Calculated properties

Q: What does r2SCAN meta-GGA give for Ti5Ru (P4/mmm)?
A: The atomic volume is 16.4 A^3/atom.

Task: estimate the r²SCAN+rVV10 result for a neutral Sn-site vacancy in Sn2Pt9Mn (P4/mmm) (relative to the pure elements, supercell of 24 atoms) (remark: doubtful: it includes the strain energy of another functional's geometry).
Answer: formation energy E_f 2.99 eV

Task: estimate the DFT-LDA result for the (001) surface of Fe2PdNi6 (C2/m) (7.1 Å film).
Answer: vacuum work function 4.48 eV

Q: What does r2SCAN meta-GGA give for an Al-on-Sc substitution in Ru2BiScO6 (R3) (on 1 of 4 sublattice sites) (remark: doubtful: the average over energy may be far from the value at the Fermi level itself, and can even change the other way)?
A: The DOS within ~0.4 eV of EF is 0.630 states/eV per atom.

Task: estimate the HISS result for the (010) surface of Rb2MgZn2Se4 (C2/m) (4.0 Å film).
Answer: E_vac − E_VBM 5.60 eV

Task: estimate the HSE06 hybrid DFT result for a (111)-oriented Rh3Ir surface (Pm-3m) (4.4 Å thick film).
Answer: vacuum work function 5.34 eV

Task: estimate the SevenNet-l3i5 (machine-learned potential) result for Pd3ZnIn2 (P4/mmm) (remark: doubtful: it relaxed to a cell whose proportions differ from the given one's by over 8%; without LO-TO splitting).
Answer: maximum zone-center phonon frequency (no LO-TO splitting) 161 cm⁻¹

Task: estimate the r2SCAN meta-GGA result for AlMg5Ca6 (Immm).
Answer: theoretical VBM–CBM gap 0.00 eV

Task: estimate the HSE06 hybrid DFT result for a F-on-O substitution (site 3 of 3) in Pb2NaO6I (P2_1/c) (on 1 of 24 sublattice sites).
Answer: theoretical maximum gap around the Fermi energy 1.754 eV, theoretical occupied-unoccupied gap 1.754 eV, total spin moment ms of the cell 1 μ_B and largest single-site spin moment (m_max) 0.188 μ_B

Q: What does SCAN+rVV10 give for a (100)-oriented SnAg2BeSe4 surface (I-4) (14.7 Å thick film) (remark: doubtful: it includes the strain energy of another functional's geometry)?
A: The surface formation energy is 0.81 J m⁻².

Q: What does DFT (PBEsol) give for neutral O at an interstitial site in ZnSr2Ba (C2/m) (relative to the pure elements, supercell of 32 atoms)?
A: The formation energy E_f is -5.07 eV.

Task: estimate the r2SCAN meta-GGA result for a (100)-oriented InCd2NaS4 surface (I-42m) (9.0 Å thick film).
Answer: surface formation energy 0.61 J m⁻²

Task: estimate the r2SCAN meta-GGA result for Nb substituting for Ti in B19 TiPd (Pmma) (1 in 16).
Answer: ΔE_sub 0.59 eV

Task: estimate the BEEF-vdW result for ZnAg5Nb2S8 (C222) (far pair).
Answer: total spin moment ms of the cell 2.001 μ_B and largest single-site spin moment (m_max) 0.314 μ_B

Task: estimate the DFT (PBEsol) result for Cu2InSn (Pmc21).
Answer: formation energy from the elements 0.01 eV per atom

Task: estimate the HSE06 hybrid DFT result for P substituting for N (site 4 of 4) in TaNb2N3 (P-3m1) (1 in 24).
Answer: ΔE_sub 3.89 eV

Q: What does MACE-MPA-0 (machine-learned potential) give for WPt12 (Im-3)?
A: The lowest optical phonon frequency at Γ (imaginary shown as negative) is 61.54 cm⁻¹.

Task: estimate the DFT (PBEsol) result for ZrCo6Si4 (P-6m2).
Answer: DOS within ~0.4 eV of EF 0.649 states/eV per atom

Task: estimate the PET-OMat-S (machine-learned potential) result for a (001)-oriented ZnPd4Ti4 surface (I4/mmm) (7.6 Å thick film).
Answer: surface formation energy 1.66 J m⁻²

Task: estimate the HSE12s result for a (11-20)-oriented GaSb surface (R-3m) (8.7 Å thick film).
Answer: conduction band minimum below the vacuum level 4.07 eV
In the lab, GaSb (F-43m) shows an electron affinity of 4.06 eV (approximate value).

Q: What does DFT (PBEsol) give for InPtTi (P-62m)?
A: The atomic volume is 17.3 A^3/atom.

Task: estimate the PET-OMAD-S (machine-learned potential) result for a Sb-on-Se substitution (next to 1 Ta and 2 W) in a sheet of WTaS2Se2 (on 1 of 12 sublattice sites).
Answer: ΔE_sub 1.75 eV

Task: estimate the HISS result for the (001) surface of SrMgGe (Pnma) (12.7 Å film).
Answer: theoretical VBM–CBM gap 0.35 eV

Task: estimate the DFT-LDA result for a vanadium-on-Ga substitution in rock-salt GaN (on 1 of 16 sublattice sites) (remark: doubtful: it includes the strain energy of another functional's geometry).
Answer: ΔE_sub -0.59 eV